Computed values

[DFT-HSE06] α-quartz germanium(IV) oxide, hydrogen interstitial neighboring a missing oxygen atom, charge 0, spin 1/2, about C1 symmetry, nucleus: O with 2 Ge at 1.74 to 1.79 Å, 4.25 Å from the atom with the most spin (remark: this charge is never the stable one): l = 1 component of the spin population in the atom's PAW sphere = 0.052 electrons